Calculated properties

* the gas-phase oxidative addition CuCl + HI → CuHClI: ωB97M-V//ωB97X-D3(BJ) (remark: this method missed its lab check on activation energies) enthalpy barrier at 298 K with respect to the free reactants on the triplet potential energy surface 235.2 kJ/mol
* the gas-phase reaction SiH3OH → SiHOH + H2: rev-vdW-DF2//PBE0-D3(BJ) (remark: the same calculation in ωB97M-V missed its lab check on main-group barriers) enthalpy of activation at 298 K for a single step 235.6 kJ/mol